Simulation summary

* free-standing HfO2 slab (parent phase: polar orthorhombic Pca21, orientation: (111), cation layers: 6), polar axis c, with 1 × (OH⁻ added on the positive face and H⁺ added on the negative face), doped with 1 Ti for Hf per 45 Å² cell, dopants in the outermost cation layer at the polarization's positive face: PBEsol on r²SCAN+rVV10 geometries (remark: not checked against measurements) solution energy (taking up rutile TiO2 and giving off monoclinic HfO2) -0.005 eV per Ti
* m-ZrO2 (-111) slab in vacuum (P21/c, 6 cation layers), with 2 H2O taken up on each face, doped with 1 Ti for Zr per 44 Å² cell, dopants in the second cation layer: r²SCAN+rVV10 (remark: not checked against measurements) solution energy (taking up rutile TiO2 and giving off monoclinic ZrO2) 0.367 eV per Ti